Simulation summary

DFT-r2SCAN run on Cu3Sr2O4Br2 in I4/mmm finished: μ_O = 0.09 Bohr magnetons
r2SCAN+rVV10 run on CaTlGeCl5 in C2/c finished: Tl 6s orbital occupancy per atom = 2.0, barycentre of the filled part of the Tl 6s band referenced to the valence band edge E_v = -3.19 eV, Tl 6p orbital occupancy per atom = 0.7, Ge 4s orbital occupancy per atom = 1.9, barycentre of the filled part of the Ge 4s band referenced to the valence band edge E_v = -5.53 eV, Ge 4p orbital occupancy per atom = 1.6
DFT-r2SCAN run on Ag5Mg4La in P4/mmm finished: ħω_p = 5.93 eV, Fermi velocity v_F (rms) = 7.57 ×10⁵ m/s, ρ_0λ product = 11.5 ×10⁻¹⁶ Ω m², minimum plasma energy ħω_p = 4.70 eV, ω_p,max = 6.46 eV, electrical resistivity times electron mean free path (ρ·λ) for transport along the best axis = 9.87 ×10⁻¹⁶ Ω m²
DFT-r2SCAN run on GaAu2SrGe in P4/nmm finished: reflectance (λ = 450 nm) = 56 %, reflectance (λ = 550 nm) = 59 %, reflectance (λ = 633 nm) = 53 %, reflectance (λ = 650 nm) = 52 %
DFT-r2SCAN run on ZnCoY in C2/m finished: elastic tensor component C46 = 11.7 GPa
DFT-r2SCAN run on Cu6ScSi2 in P4/mmm finished: nearest-neighbour spacing d(Si–Si) = 2.29 Å, distance between the nearest copper and silicon atoms = 2.31 Å, nearest-neighbour spacing d(Cu–Cu) = 2.50 Å, distance between the nearest scandium and silicon atoms = 2.94 Å
r2SCAN+rVV10 run on HgEuBaTe3 in Cmcm finished: average partial charge on barium by Bader partitioning = 1.42 e, average partial charge on europium by Bader partitioning = 1.42 e, average partial charge on mercury by Bader partitioning = -0.02 e, average partial charge on tellurium by Bader partitioning = -0.94 e
DFT-r2SCAN run on In5Pt2Ca4 in P2/m finished: Pt 5d orbital occupancy per atom = 9.4, Pt 5d-band center vs. E_F (occupied states) = -2.93 eV, In 5s orbital occupancy per atom = 1.4, In 5s-band center vs. E_F (occupied states) = -5.27 eV, In 5p orbital occupancy per atom = 2.3, In 5p-band center vs. E_F (occupied states) = -2.19 eV
DFT-HSE06 run on C12H10N2NiO4 in C2/c finished: calculated min. direct gap = 4.19 eV
DFT-HSE06 run on Cs2N2Br in C2/m finished: calculated E_gap = 1.20 eV
r2SCAN+U+rVV10 run on vanadium(II) bromide (VBr2) in P-3m1 finished: average partial charge on vanadium by Bader partitioning = 1.34 e, average partial charge on bromine by Bader partitioning = -0.67 e
r2SCAN+rVV10 run on Cs4HI2Br in P2/m finished: electron DOS effective mass = 0.87 m0, effective density of states in the conduction band at 300 K = 2e+19 per cm³, CB1–CB2 separation = 0.00 eV, effective mass of a hole (m*_h) = 12 m0, m*_DOS,h = 8.7 m0, valence-band effective DOS at 300 K = 6.5e+20 per cm³
DFT-r2SCAN run on NiCo2 in Immm finished: reflectance (λ = 450 nm) = 64 %, reflectance (λ = 550 nm) = 60 %, reflectance (λ = 633 nm) = 65 %, reflectance (λ = 650 nm) = 66 %
r2SCAN+rVV10 run on AgYCaTe2Se in Cmcm finished: hydrostatic pressure coefficient of the energy gap = -44.0 meV/GPa, calculated V(dE_g/dV) = 2.16 eV, calculated rate of change of the minimum vertical gap with the natural logarithm of volume = 1.86 eV, K = 49.1 GPa
r2SCAN+U run on TiVO4 in C2221 finished: hull distance = 30 meV/atom, D_calc = 4.01 g/cm³
DFT-r2SCAN run on Ga2Mo3Ti3 in R32 finished: average partial charge on titanium by Bader partitioning = 1.15 e, average partial charge on molybdenum by Bader partitioning = -0.55 e, average partial charge on gallium by Bader partitioning = -0.90 e